Computed values

compound	space group	theory	remark	highest optical phonon frequency at Γ [cm⁻¹]
GaAlSeS	P3m1	r²SCAN+rVV10	without LO-TO splitting	436
celsian (barium aluminosilicate)	-	DFT (r2SCAN)	without LO-TO splitting	1103
K2Se2	P-62m	r²SCAN+rVV10	without LO-TO splitting	267
In2IrO6	P42/mnm	DFT (r2SCAN)	without LO-TO splitting	757
ZrHfBa2N4	P4mm, No. 99	DFT (r2SCAN)	without LO-TO splitting	715
InNi2Hf2Sb	I-42d, No. 122	DFT (r2SCAN)	without LO-TO splitting	235
Ta2TiC3	Immm, No. 71	DFT (r2SCAN)	without LO-TO splitting	676
NdSbTe	P4/nmm, No. 129	r²SCAN+rVV10	has imaginary modes; without LO-TO splitting	141
ilmenite cadmium metastannate	R-3, No. 148	DFT (r2SCAN)	without LO-TO splitting	623
WCaSrBaO6	P-1, No. 2	DFT (r2SCAN)	without LO-TO splitting	822
LuCsS2	R-3m, No. 166	r²SCAN+rVV10	without LO-TO splitting	289
BaGdF5	C2/c	DFT (r2SCAN)	without LO-TO splitting	445